Compound; Symmetry; Case; Method; Remark; Result; measured
3R-TaS2; -; -; rev-vdW-DF2; -; "density of states within about 0.2 eV of the Fermi energy 0.779 states/eV per atom; avg. Fermi velocity v_F 2.610 10⁵ m/s"; -
ordered ZnS0.5Se0.5; R3m, no. 160; (11-20) surface plane, 5.8-Å-thick slab; HSEsol; -; calculated lowest direct bandgap 3.269 eV; -
In2ScY3N6; Pmmm, no. 47; -; DFT-PBEsol; -; electron effective mass 0.10 mₑ; -
HfCoSi; F-43m; (110) surface, 6.1 Å film; DFT-PBEsol; -; workfunction 4.08 eV; -
MgGeNP; P3m1, no. 156; -; HSE06@PBE; -; calculated band gap 2.19 eV; -
Zr2HfN3; P-3m1, no. 164; -; DFT (LDA); -; density of states within about 0.4 eV of the Fermi energy 0.318 states/eV per atom; -
TiCu4S4; I-42m, no. 121; (001) surface plane, 5.2-Å-thick slab; MACE-MPA-0 (machine-learned potential); -; surface energy 0.32 J/m^2; -
GeSi2; P3m1, no. 156; (11-20) surface plane, 3.9 Å slab, dangling bonds saturated with H; DFT-PBE; -; valence band maximum below the vacuum level 5.03 eV; -
CdI2; R3m; sheet, 1 layer; PBE+D3(BJ); -; CBM depth below vacuum 3.85 eV; -
Ni2Si; Pnma; neutral Si vacancy, 24-atom cell, Ni-rich; vdW-DF-cx; doubtful: it includes the strain energy of another functional's geometry; formation energy E_f 0.68 eV; -
alpha-cristobalite GeO2; P41212, no. 92; (001) surface plane, 7.3-Å-thick slab; DFT-PBE; -; valence band maximum below the vacuum level 8.09 eV; -
PdPtSi2; Pmc21, no. 26; (010) surface plane, 12.2-Å-thick slab; DFT-PBEsol; -; workfunction 4.85 eV; -
PtTe; R-3m, no. 166; In at the Pt position (InPt), 1/14 substitution; DFT-PBEsol; -; "length of lattice vector a 3.991 angstrom; lattice parameter c 19.83 angstrom; ⟨d_NN⟩ (dopant site, 6-fold coordination) 2.828 angstrom; volumetric strain based on volume per atom 1.352 %"; -
Y2ScNbO7; Cm; (010) surface, 14.4 Å film; DFT-PBE; -; "average distance from each atom to its closest neighbor 1.966 angstrom; slab thickness between the outermost nuclei 13.03 angstrom; shortest nearest-neighbor distance 1.819 angstrom"; -
Ta3N5; Cmcm; (001) surface, 15.5 Å film; DFT-PBE; -; surface energy 1.63 J/m^2; -
PdCoOSe; R3m; (11-20) surface, 6.3 Å film; DFT-PBE; -; workfunction 4.97 eV; -
SnHfS2Se2; Pm, no. 6; -; HSEsol; -; calculated band gap 0.00 eV; -
VO2(R); -; -; DFT (LDA); doubtful: it includes the strain energy of another functional's geometry; ΔH_f -2.73 eV per atom; formation enthalpy = -713 kJ/mol, or -2.46 eV/atom (tetragonal)
Fe4Co6MnPdNi4; Fmmm; -; MACE-MPA-0 (machine-learned potential); -; ΔH_f 0.00 eV per atom; -
BiSb3Se2Te4; Cm, no. 8; (010) surface plane, 6.3-Å-thick slab; DFT-PBEsol; -; "average distance from each atom to its closest neighbor 2.772 angstrom; slab thickness between the outermost nuclei 4.762 angstrom; shortest nearest-neighbor distance 2.581 angstrom"; -
SiSn; R-3m; (0001) surface, 13.7 Å film, hydrogen-capped; HSE06@PBE; -; calculated lowest direct bandgap 1.191 eV; -
altaite (PbTe); -; Sb at the Te position (SbTe), 1/16 substitution; TPSS; -; "calculated largest E_g near the Fermi energy 0.664 eV; calculated HOMO-LUMO energy gap ΔE_HL 0.000 eV"; undoped PbTe (rock salt, Fm-3m): band gap = 0.31 eV (300 K)
NiRuGe2; P21, no. 4; (001) surface plane, 14.2-Å-thick slab; optB86b-vdW; -; calculated band gap 0.00 eV; -
Sn3Se2Te; Immm; (100) surface, 8.7 Å film; DFT (LDA); -; calculated lowest direct bandgap 0.393 eV; -